When the zirconium tungsten nitride ZrWN2 in P-6 (biaxial ε∥ = -2%, (0001) plane) is calculated with r²SCAN, the average DOS within approximately ±0.4 eV of the Fermi level is 0.146 states/eV per atom, the E_strain is 19.16 meV per atom and the mean biaxial stress (tension positive) is -12.91 GPa.

When C14 Mn2Ti is calculated with rSCAN, the average DOS within approximately ±0.4 eV of the Fermi level is 1.195 states/eV per atom.

We ran vdW-DF-cx on the tungsten rhenium sulfide WReS4 in P2_1/m (external pressure of 6 GPa) and found that its average DOS within approximately ±0.4 eV of the Fermi level is 0.279 states/eV per atom.

We ran PBEsol on the tungsten titanium oxide WTiO4 in P-42_1m (biaxial ε∥ = +3%, (001) plane) (remark: doubtful: the average over energy may be far from the value at the Fermi level itself, and can even change the other way) and found that its average DOS within approximately ±0.4 eV of the Fermi level is 0.441 states/eV per atom.